Calculated properties

RPA, on RPBE's structures run on Cu3SbSe4(112) [I-42m, tetragonal] finished: OH adsorption energy E_ads calculated within the random-phase approximation (RPA) = 0.71 eV
r2SCAN run on Ta5W4 [I4/mmm, tetragonal] finished: shear modulus of elasticity = 74 GPa, Young modulus = 203 GPa
r2SCAN run on PrMo6S8 [R-3] finished: E_f = -1.08 eV/atom
LDA run on Ge2Mg5Sr(121) [Immm, orthorhombic] finished: γ_surf = 0.76 J/m2